Simulation summary

HSE06@PBE predicts that a 2D sheet of Bi$_{6}$Sb$_{2}$Se$_{11}$S has an ionization energy of 6.00 eV.